## a-GaZnO (Ga:Zn = 1:2), Zn atom (neighbours O at 1.95, 1.95 and 2.05 Å; H at 1.75 Å; nearest metal Zn at 2.86 Å; 1.75 Å from the defect) at interstitial H (charge -1; as H on metal; nearest metals Zn at 1.7 Å, Zn at 1.8 Å, Zn at 1.9 Å, Zn at 2.6 Å and Zn at 3.3 Å)
DFT (r2SCAN) results
remark: not checked against measurements; a learned potential made the glass; usually not the lowest form at this charge; without the cell's charged background, about 0.2 eV higher per unit of positive charge; with the core hole its sign may differ
initial-state Zn 1s binding-energy shift (relative to its element's mean in the defect-free film): 0.69 eV
initial-state Zn 1s binding-energy shift (relative to the same atom without the defect): 0.49 eV